Simulation summary

According to r2SCAN+rVV10//rev-vdW-DF2, protonation of adsorbed acac by H2O2* to form Hacac* and OOH* on Rh(111) (Hacac: acetylacetone (enol), acac: acetylacetonate) (remark: the same calculation in rev-vdW-DF2 missed its lab check; the path may rise further; only an estimate, as no saddle converged; the slab's lower magnetic state isn't used) has an energy barrier measured from the isolated adsorbed reactants of 0.00 eV.